Calculated properties

We ran GGA-PBEsol on the band of the symmetric Ga-C stretch of CH3 bonded to Ga (one mode per cell) at the reacting site after the step Hf-O-H* + GaMe3 → Hf-O-GaMe2* + CH4 (earlier: HfCl4 binds at O-H and loses Cl as HCl, then H2O replaces the grafted group's Cl with OH, releasing HCl (three times)) on SiO2(101) (α-cristobalite, 4.9 single silanols/nm²) (1.6 nm² cell) (remark: the product may have lower forms) and found that its average length of the stretching bonds is 1.945 Å.